First-principles data

compound & system & theory & remark & core-level Cl 2p3/2 binding-energy shift (relative to Cl bonded to 3 F in gaseous ClF3) [eV] \\
\hline
H-covered Ge(100)-p(2×1) with all dimers doubly occupied (one H per dimer Ge) & Cl atom (in ClFH; bonded to H and F) of reacted ClF3 (split into ClF (on H) and 2 × F (on Ge)), coverage = 0.78/nm2 & HSE06 ΔSCF on r2SCAN+rVV10 geometries & not checked against measurements; other products may be lower; less sure, as electrons probably drifted into a level that the hole pulls down & -9.05 \\